{"formula": "WNbS3Te", "sg": "Pm", "case": "V_W[0] center, 36 atoms/cell", "xc": "rVV10", "DOS within ~0.4 eV of EF [states/eV per atom]": 0.522}
{"formula": "gadolinium nickel oxide (GdNi7O12)", "sg": "Im-3", "xc": "GGA-PBEsol", "DOS within ~0.4 eV of EF [states/eV per atom]": 0.689, "degree of spin polarisation around EF [%]": -16.44, "highest spin magnetic moment among all atomic sites [μB]": 6.898}
{"formula": "MgSc2ZrO", "sg": "P2/m", "case": "F substituting for O, 1 in 6", "xc": "rev-vdW-DF2", "DOS within ~0.4 eV of EF [states/eV per atom]": 0.670}
{"formula": "Sc4As3Te", "sg": "Cmmm", "case": "S_Te center, substituted fraction x = 1/4", "xc": "HSE", "DOS within ~0.4 eV of EF [states/eV per atom]": 0.224}
{"formula": "Sn3Si3CGe5", "sg": "Cm", "case": "P substituting for Ge (site 1 of 5), 1 in 15", "xc": "HSE", "DOS within ~0.4 eV of EF [states/eV per atom]": 0.119}
{"formula": "intermetallic Ti3Cu2Ga", "sg": "P4/mmm", "case": "Al_Ga center, substituted fraction x = 1/4", "xc": "HSE", "DOS within ~0.4 eV of EF [states/eV per atom]": 0.746}
{"formula": "barium niobium oxide (BaNb7O9)", "sg": "P4/mmm", "case": "Ag_Nb center (site 3 of 3), 14.3% Ag-doped", "xc": "optB88-vdW", "DOS within ~0.4 eV of EF [states/eV per atom]": 0.306}
{"formula": "intermetallic V3W5", "sg": "Im-3m", "xc": "r²SCAN", "DOS within ~0.4 eV of EF [states/eV per atom]": 0.640}
{"formula": "intermetallic Ta5Mo2", "sg": "R-3m", "xc": "HSE", "DOS within ~0.4 eV of EF [states/eV per atom]": 0.718, "Voigt–Reuss–Hill shear modulus [GPa]": 81.77, "Hill Young's modulus EH [GPa]": 218.4, "stiffness matrix element C11 [GPa]": 325.3, "stiffness matrix element C12 [GPa]": 179.7, "stiffness matrix element C13 [GPa]": 152.0}
{"formula": "scandium zirconium nitride (ScZr5N6)", "sg": "C2/m", "case": "Sn_Zr center (site 3 of 3), substituted fraction x = 1/15", "xc": "r2SCAN+D3(BJ)", "DOS within ~0.4 eV of EF [states/eV per atom]": 0.282}
{"formula": "β-SrSi2", "sg": "I41/amd", "case": "Zr substituting for Sr, 1 in 10", "xc": "HSE", "DOS within ~0.4 eV of EF [states/eV per atom]": 0.244}
{"formula": "D022 niobium trialuminide", "case": "Co_Al center (site 2 of 2), substituted fraction x = 1/27", "xc": "HSE12", "DOS within ~0.4 eV of EF [states/eV per atom]": 0.192, "degree of spin polarisation around EF [%]": -5.87, "highest spin magnetic moment among all atomic sites [μB]": 2.046}